Calculated properties

According to DFT (r2SCAN), intermetallic Nb3Au (P4/mmm, #123) has a lattice constant a of 3.377 Å, a lattice constant c of 6.240 Å, a density of 11.10 g/cm³ and a mean distance to the nearest neighbour of 2.832 Å.
At the DFT (r2SCAN) level, CsLaHgBr6 (cesium lanthanum mercury bromide) (P312, #149) (under 1 GPa pressure) shows a lattice constant a of 7.498 Å, a lattice constant c of 7.256 Å, a density of 4.474 g/cm³, a mean distance to the nearest neighbour of 2.913 Å and a mean distance from the La site to its 6 nearest neighbours of 2.940 Å.